DFT results

Task: estimate the r2SCAN result for an O atom (bonded to 2 Ga and 1 Zn at 1.80 to 2.06 Å) in amorphous InGaZnO4 with a low mass density of 4.75 g cm⁻³ (pristine, quenched model 3) (remark: such values missed their lab check; a learned potential made the glass; the sign means little, as η is near 1).
Answer: quadrupole coupling C_Q of ¹⁷O -4.09 MHz and field-gradient asymmetry η 0.94